Formula	Space group	Functional	Remark	Result
Ag5AuF4	Cm	r2SCAN	signs depend on the cell's orientation	piezoelectric stress coefficient e11 0.14 C/m²; piezoelectric stress coefficient e12 0.19 C/m²; piezoelectric stress coefficient e13 -0.15 C/m²; piezoelectric stress coefficient e15 -0.02 C/m²; piezoelectric stress coefficient e24 -0.04 C/m²; piezoelectric stress coefficient e26 -0.02 C/m²
AgZn3InS5	P1	r2SCAN	signs depend on the cell's orientation	piezoelectric stress coefficient e11 0.27 C/m²; piezoelectric stress coefficient e12 -0.19 C/m²; piezoelectric stress coefficient e13 -0.18 C/m²; piezoelectric stress coefficient e14 0.00 C/m²; piezoelectric stress coefficient e15 0.02 C/m²; piezoelectric stress coefficient e16 0.00 C/m²
Na2In2SiS6	Cc	r2SCAN	signs depend on the cell's orientation	piezoelectric stress coefficient e11 0.25 C/m²; piezoelectric stress coefficient e12 -0.04 C/m²; piezoelectric stress coefficient e13 -0.17 C/m²; piezoelectric stress coefficient e15 0.00 C/m²; piezoelectric stress coefficient e24 0.12 C/m²; piezoelectric stress coefficient e26 -0.08 C/m²
triclinic bikitaite (LiAlSi2O6·H2O)	-	r2SCAN	signs depend on the cell's orientation	piezoelectric stress coefficient e11 0.29 C/m²; piezoelectric stress coefficient e12 -0.05 C/m²; piezoelectric stress coefficient e13 -0.09 C/m²; piezoelectric stress coefficient e14 0.08 C/m²; piezoelectric stress coefficient e15 -0.03 C/m²; piezoelectric stress coefficient e16 -0.03 C/m²
MgSiAsP	Cc	r2SCAN	signs depend on the cell's orientation	piezoelectric stress coefficient e11 0.01 C/m²; piezoelectric stress coefficient e12 -0.04 C/m²; piezoelectric stress coefficient e13 0.00 C/m²; piezoelectric stress coefficient e15 -0.12 C/m²; piezoelectric stress coefficient e24 0.12 C/m²; piezoelectric stress coefficient e26 0.02 C/m²
Cu2MgSiSeS3	Cm	r2SCAN	signs depend on the cell's orientation	piezoelectric stress coefficient e31 0.29 C/m²; piezoelectric stress coefficient e32 -0.26 C/m²; piezoelectric stress coefficient e33 0.10 C/m²; piezoelectric stress coefficient e35 -0.02 C/m²
BaAu2SnSe4	C2221	r2SCAN+rVV10 and r2SCAN	signs depend on the cell's orientation	piezoelectric stress coefficient e14 0.05 C/m²; piezoelectric stress coefficient e25 0.06 C/m²; piezoelectric stress coefficient e36 -0.07 C/m²
BaSrSi4O4N4	P1	r2SCAN	signs depend on the cell's orientation	piezoelectric stress coefficient e11 0.01 C/m²; piezoelectric stress coefficient e12 -0.04 C/m²; piezoelectric stress coefficient e13 0.06 C/m²; piezoelectric stress coefficient e14 0.00 C/m²; piezoelectric stress coefficient e15 -0.11 C/m²; piezoelectric stress coefficient e16 0.10 C/m²